First-principles data

With r2SCAN, we obtain for Ag2CaBaAs2 (P-3m1, No. 164) (-1% biaxial strain in the (11-20) plane) an a-axis lattice constant of 4.522 Å, a length of lattice vector c of 8.239 Å, a density ρ of 6.132 g/cm3, a nearest-neighbor distance averaged over all atoms of 2.834 Å, a shortest Ag–X distance (X in the first shell) of 2.617 Å and a largest Ag–ligand distance in the first coordination shell of 2.631 Å.
Calculations on MoTaS3Te (P3m1, No. 156) (+2% biaxial strain in the (0001) plane) with OFR2 yield a magnetic moment per atom of 0.1 Bohr magnetons per atom.
Calculations on SnSc2ZnN4 (I-4, No. 82) with r2SCAN yield a density ρ of 4.904 g/cm3, a nearest-neighbor distance averaged over all atoms of 2.081 Å, an a-axis lattice constant of 4.810 Å, a length of lattice vector c of 9.661 Å and a mean Sc-site bond distance (CN = 4) of 2.094 Å.
With rev-vdW-DF2, we obtain for InSc2YP (P4/mmm, No. 123) a D(E) averaged from about 0.4 eV below to about 0.4 eV above E_F of 0.513 states/eV per atom.